* Ru occupying Si sites at the coincidence-lattice interface of tetragonal MoSi₂(110) against Ti-terminated TiN(111), solute coverage 1 atom per 0.71 nm², 4:9 coincidence cell, 0.1° rotation, TiN strained 0.9% and 0.6%: RPBE (remark: the same calculation in r2SCAN missed its lab check; an idealized interface, with no sites tried inside the TiN; the conductor would break within itself first) Rice-Wang change in cleavage work per impurity atom (negative when embrittling), impurity left on the MoSi₂ side of the cleaved interface -0.71 eV
* fluorinated rutile TiO₂(110) with terminal and bridging F coverages of 5.2 and 5.2 nm⁻², O atom (bonded to H and C, and to Ti of the surface; donating an H bond to F) of intact adsorbed MeOH, adsorbed at an areal density of 0.87/nm²: r²SCAN on r²SCAN+rVV10 geometries (remark: one of several forms of this termination; the surface is metastable, as it has a lower form) Bader charge on O in the ground state -1.19 e, q_Bader(O) with the core hole (hole charge included) -0.76 e, ΔN_Bader of the adsorbate (core-hole state minus ground state, overestimates charge transfer) 0.23
* F⁻-induced rupture of the Si–Si bond in the model silicon cluster SiH₂(OH)-SiH₃ in water with NH₄⁺ present, 3 extra explicit H2O, [preassociated etchant] = 1 M, associative mechanism: DLPNO-CCSD(T)/CBS//B3LYP-D4 plus ωB97M-V/SMD solvation (remark: this method missed its lab check) reactant-complex free energy at 25 °C, referenced to the free reactants 22.3 kJ mol⁻¹, relative Gibbs energy of TS1 (Si-F formation, 25 °C, separated reactants taken as zero) 48.0 kJ mol⁻¹, Gibbs free energy at 25 °C of adduct intermediate Int1 referenced to the infinitely separated reactants 38.9 kJ mol⁻¹, free energy of the second transition state (Si–Si bond breaking) with respect to the isolated reactants at 25 °C 64.8 kJ mol⁻¹, Gibbs free energy change at 25 °C from the separated reactants to the second intermediate, with the bond broken and a new group bonded to the central atom 48.0 kJ mol⁻¹, Gibbs free energy of the product complex relative to the separated reactants at 25 °C -81.3 kJ mol⁻¹
* a-Ga-Zn-O (cation ratio Ga:Zn = 2:1), O atom (of a hydroxyl; neighbours Ga at 1.89 Å (which has 4 O), Zn at 2.03 Å (4 O), Zn at 2.35 Å (3 O); H at 1.002 Å; 1.0 Å from the defect) at interstitial H (charge -1; as a hydroxyl; nearest metals Ga at 2.5 Å, Zn at 2.5 Å, Zn at 2.5 Å, Zn at 2.6 Å and Ga at 2.7 Å): r2SCAN (remark: not checked against measurements; a learned potential made the glass; metals trap two of the electrons; includes a lasting rearrangement of the glass; without the cell's charged background, about 0.2 eV higher per unit of positive charge; with the core hole its sign may differ) O 1s binding energy shift in the initial-state approximation, relative to the O mean in the pristine film 1.08 eV, O 1s binding energy shift in the initial-state approximation, relative to the same atom without the defect 1.40 eV
* Si vacancy with added H near the interface of SiO2 on Si0.75Ge0.25(001) strained to Si, 0.9 Å from interface 1 on the Si₀.₇₅Ge₀.₂₅ side: r2SCAN (remark: one site in one model; shallow levels aren't counted; the passivant doesn't stay bonded at the defect; the defect moves or rebonds away from this site; includes a wider rearrangement of the stack) equilibrium charge state with E_F = E_VBM of Si₀.₇₅Ge₀.₂₅ 0.00 e, stable defect charge state at E_F = E_C of Si₀.₇₅Ge₀.₂₅ -1 e
* sapphire (alumina), La-on-Al substitution adjacent to a La-on-Al substitution, charge -1, spin 1/2, about C1 symmetry, nucleus: La with 9 O at 2.17 to 3.02 Å, part of the defect, 3.29 Å from the atom with the most spin: HSE06 net spin within the atom's Voronoi cell 0.258 electrons, integrated s spin density inside the atomic PAW sphere 0.006 electrons, p-projected spin magnetization within the atom's PAW sphere 0.018 electrons, d-orbital spin population in the atom's PAW sphere 0.151 electrons, f-orbital spin population in the atom's PAW sphere 0.038 electrons
* Ti₂AlN (#194), Re-on-Ti substitution: RPBE on r²SCAN geometries (remark: not checked against measurements) solution energy of Re relative to bulk Re and bulk Ti 2.26 eV
* low quartz (silica), C-on-O substitution adjacent to Cu at an interstitial site, total spin moment of 1 μB in the -2 charge state and 0 μB in the -3 charge state, with a metastable structure in the -3 charge state: r2SCAN (remark: one charge is never the lowest (negative U); an unsure charge correction) offset ΔQ of the potential energy curve minima for charge states -2 and -3 5.17 amu^½ Å, maximum displacement of any atom between the q = -2 and q = -3 geometries 0.49 angstrom